DFT results

BeCd3S4 (I-42m) by DD-RSH-CAM with spin-orbit coupling → calculated excess of the least direct gap over the band gap by DD-RSH-CAM 0.00 eV
RuMnLiCl6 (P312), double counting: following, kelvin: 600 by PBEsol+DMFT at 600 K → magnetic ions' share of the states at the poorer edge of that gap 79 %
NbScC2 (P6_3/mmc) by r2SCAN → density 5.71 g/cm³, cohesive energy 7.05 eV/atom, states at Fermi level 0.16 per eV per atom
As2O3 (arsenic trioxide) (C2) by r2SCAN+D4 → formation energy -1.3 eV per atom [experiment: As2O3 (claudetite (monoclinic), P21/c): formation enthalpy = -654.8 kJ/mol]
MoO5P (P4/n) by r2SCAN → net magnetic moment 0.0 μB per atom
Cs2ThF6 (P-3m1) by r2SCAN → formation energy -3.8 eV per atom
SrRuO3 (SRO) (Imma) by r2SCAN → largest atomic moment 1.12 μB, magnetisation 0.38 T, size of the spin polarisation at Fermi level 100 %, lead of parallel spins over the best other order 81 meV per magnetic atom [experiment: SrRuO3 (orthorhombic perovskite, Pnma): saturation magnetisation = 0.201 T (low-temperature value); SrRuO3 (perovskite, Pnma): ordered moment = 1.4 μB (for Ru, neutron diffraction)]
FeVB (Cmcm) by r2SCAN → formation energy -0.6 eV per atom
NaMn2CrO6 (P63/m) by r2SCAN+rVV10 → calculated band gap 1.8 eV
Ti3BC (R-3m) by r2SCAN → formation energy -0.7 eV per atom
PtTi5Sb3 (P6_3/mcm) by r2SCAN → density 8.15 g/cm³, cohesive energy 4.74 eV/atom, states at Fermi level 0.594 per eV per atom
GeSi2O6 (C2) by r2SCAN → net magnetic moment 0.0 μB per atom
PrPt2 (Fd-3m) by r2SCAN (remark: 4f levels left out) → calculated band gap 0.0 eV
AuKCl2 (I4/mcm) by HSE06 → calculated band gap 3.5 eV
In3SbSeS2 (P3m1) by r2SCAN+rVV10 → density 5.06 g/cm³
KAgF4 (potassium tetrafluoroargentate(III)) (I4/mcm) by r2SCAN → density 3.76 g/cm³, cohesive energy 3.13 eV/atom [experiment: density = 3.81 g/cm³ (KBrF4 type, powder, X-ray density)]